According to HSE03, an Al-for-Mg substitution in orthorhombic RhMg2Ca (space group Pnma) (substituted fraction x = 1/16) has a density of states within about 0.4 eV of the Fermi level of 0.426 states/eV per atom.
At the rMS-RPBEl level, the (100) surface of LaO2 (space group P-1) (8.8 Å film) shows a density of states within about 0.2 eV of the Fermi level of 0.626 states/eV per atom.
At the LDA level, a (110)-oriented tetragonal Zn2ZrMg surface (space group P4/mmm) (10.9 Å slab) (remark: doubtful: it includes the strain energy of another functional's geometry) shows a surface energy of 1.43 J/m2.
According to r2SCAN, the (100) surface of Pt3Au2Cu4 (space group C2/m) (8.0 Å film) has a surface energy of 1.73 J/m2.
At the MACE-MPA-0+D3(BJ) (machine-learned potential) level, a 2D slab of trigonal ThLi2Br6 (space group P-31m) (number of layers: 2) shows a cleavage energy of 0.20 J/m2.
According to PET-MAD-S 1.6 (machine-learned potential), cubic RhTlFr2F6 (space group Fm-3m) has a lowest optical phonon at the zone centre (negative if imaginary) of 58.61 cm⁻¹.
At the BEEF-vdW level, tetragonal GaNbHf2 (space group P4/mmm) shows a density of states within about 0.2 eV of the Fermi level of 0.999 states/eV per atom and a mean Fermi velocity of 3.611 10⁵ m/s.
At the r2SCAN level, a neutral Se vacancy defect in tetragonal Ag2KSbSe4 (space group I-42m) (supercell size: 32 atoms) shows a mean outward shift of the defect site's first shell of neighbours of 0.163 Å and a largest shift of a host atom of 0.582 Å.
At the r2SCAN level, Ag2ZrCl6 (space group R-3) (remark: doubtful: it includes the strain energy of another functional's geometry) shows an energy of formation of -1.44 eV/atom.
According to HSE06, monoclinic Co8Fe (space group C2/m) has a net moment of 1.99 μB/atom.
At the PBEsol level, Mg2TaPd9 (space group P4/mmm) shows a volume of 14.9 Å³/atom.
At the r2SCAN level, rhombohedral PtCoIr2 (space group R3m) shows a density of states within about 0.4 eV of the Fermi level of 1.077 states/eV per atom, a spin polarisation near the Fermi level of -17.47 % and a largest spin moment on one atom of 2.051 μB.
At the r2SCAN level, a (11-20)-oriented wurtzite magnesium sulphide surface (space group P63mc) (6.0 Å slab) shows an electron affinity of 2.56 eV.
At the PBEsol+SOC level, Cs2MnCl6 (space group Fm-3m) shows a largest spin moment on one atom of 2.871 μB and a largest orbital moment on one atom, in size of 0.001 μB.
At the PBEsol level, orthorhombic TiRb2F5 (space group Immm) shows a density of states within about 0.2 eV of the Fermi level of 0.340 states/eV per atom, a spin polarisation near the Fermi level of 100 %, a shear modulus (Hill average) of 14.73 GPa, a Young's modulus (Hill average) of 39.15 GPa, a largest spin moment on one atom of 0.760 μB and a Poisson's ratio (Hill average) of 0.329.
According to r2SCAN, an Y-for-Sc substitution (site 3 of 3) in orthorhombic InSc3N4 (space group Cmmm) (substituted fraction x = 1/12) has a lattice constant a of 6.454 Å, a lattice constant b of 12.94 Å, a lattice constant c of 4.569 Å, a mean distance from the doped site to its 6 nearest neighbours of 2.355 Å and a change in volume per atom of 1.801 %.
At the PBEsol level, a (001)-oriented monoclinic Tl6SePo2 surface (space group C2/m) (8.2 Å slab) shows a mean distance to the nearest neighbour of 3.086 Å, a distance between the film's outermost nuclei of 5.765 Å and a shortest distance between two atoms of 3.005 Å.
At the LDA level, a (110)-oriented tetragonal BiAgF4 surface (space group I41md) (10.8 Å slab) shows a calculated band gap of 2.61 eV.
At the r2SCAN+rVV10 level, hexagonal niobium metal (Nb) (space group P63/mmc) shows a calculated band gap of 0.00 eV. Measurements on Nb (phase not stated) find a band gap of 0 eV (a metal, no gap).
At the HSE06 level, orthorhombic KAs (space group P212121) shows a calculated widest gap near the Fermi level of 1.351 eV and a calculated gap between filled and empty levels of 1.351 eV.
According to LDA, a (10-11)-oriented trigonal Sn2Ir2Zn surface (space group P-3m1) (12.4 Å slab) has a work function of 4.84 eV.
According to PBEsol+DMFT, a (101)-oriented tetragonal CoTa4P surface (space group P4/mcc) (3.8 Å slab) has a calculated band gap of 0.00 eV.
At the r2SCAN+rVV10 level, monoclinic W2O3Br4 (space group C2/m) shows a density of 5.971 g/cm³, a mean distance to the nearest neighbour of 2.166 Å, a lattice constant a of 15.03 Å, a lattice constant b of 7.356 Å, a lattice constant c of 8.754 Å and a β of the conventional cell of 122.3 °.
According to HSE06, a neutral Te-on-Cr antisite in CsCrTe2 (space group R-3m) (28-atom cell) has a calculated widest gap near the Fermi level of 0.854 eV, a calculated gap between filled and empty levels of 0.024 eV, a net spin moment of the cell of 19 μB and a largest spin moment on one atom of 3.539 μB.
At the HISS+SOC level, orthorhombic CsHO (space group Pnma) shows a calculated smallest direct gap of 6.100 eV.
At the r2SCAN level, a 2D slab of Pt3TeS4Se (remark: doubtful) shows an electron affinity of 3.98 eV.
At the r2SCAN level, tetragonal zinc aluminum selenide (ZnAl2Se4) (space group I41/amd) shows a lattice constant a of 7.493 Å and a lattice constant c of 10.58 Å.
At the HSE06 level, a (001)-oriented tetragonal CaSr4O5 surface (space group I4/m) (5.1 Å slab) shows a calculated smallest direct gap of 3.323 eV.
According to HSE06, a neutral Te self-interstitial in trigonal HgCd5SeTe5 (space group P3m1) (supercell size: 36 atoms) has a calculated widest gap near the Fermi level of 1.050 eV and a calculated gap between filled and empty levels of 1.050 eV.
According to r2SCAN, a neutral Al vacancy (site 3 of 3) in AgAl5 (space group P4/mmm) (24-atom cell, Al-rich) (remark: doubtful) has a defect formation energy of 0.61 eV.
According to BEEF-vdW, orthorhombic Ni3Rh3Zr2 (space group Pmmm) has a calculated band gap of 0.00 eV.
According to rev-vdW-DF2, a (010)-oriented tetragonal Al4GaIr surface (space group I41/amd) (10.5 Å slab) has a density of states within about 0.2 eV of the Fermi level of 0.389 states/eV per atom.